DFT results

Pd2AuSe3 (space group P-3m1, No. 164) / DFT-r2SCAN / volume 20 Å³ per atom
AgSeF5 (space group Cc) / DFT-r2SCAN / bulk over shear modulus 2.67 / longitudinal sound speed 2.35 km/s / transverse sound speed 1.18 km/s / mean sound speed 1.32 km/s / Debye temperature 161 K / minimum lattice thermal conductivity 0.44 W/(m K)
NiMnCr2O6 (space group R3) / r2SCAN+U / electron density of states mass 10 m_e / effective density of conduction states at 300 K 8.4e+20 per cm³ / distance to the next conduction band of its spin 0.03 eV / distance to the conduction bottom of the other spin 0.83 eV / hole mass 8.7 m_e / hole density of states mass 16 m_e
Au2In2SeS3 (space group C2, No. 5) / r2SCAN+rVV10 / electron effective mass 0.23 electron masses